First-principles data

| formula | space group | system | functional | result |
|---|---|---|---|---|
| Ba3SrS6 | Imm2 | - | PBEsol+D3(BJ) | CBM effective mass 0.55 mₑ |
| RuTi | Pm-3m | (110)-oriented surface, film 6.4 angstroms in thickness | PBEsol | WF 4.68 eV |